First-principles data

1. Hg2Sr2SeS3 (Pm): PBEsol mean atomic volume 29.2 Å3/atom
2. AgLi4H3 (R-3m): vdW-DF3-opt2 ρ 2.87 g cm⁻³, E_compound − E_competing phases 29 meV/atom, electronic DOS g(EF) 0.09 per eV per atom
3. MgGe2As2 (I4_1/amd): r2SCAN enthalpy of formation -0.23 eV/atom
4. antiperovskite Sc3InN (Pm-3m): r2SCAN electrical resistivity due to phonon scattering at 300 K in the direction of highest conductivity, calculated with r²SCAN 21.50 μΩ cm, ρ_max/ρ_min over crystal directions in r2SCAN 1, phonon contribution to the resistivity at 77 K (Ziman formula, r2SCAN meta-GGA) 1.61 μΩ cm, temperature coefficient of the phonon-limited resistivity at 300 K in r2SCAN 0.42 % per K, Drude relaxation time at 300 K (r2SCAN) 25.8 fs, r2SCAN plasma frequency 2.97 eV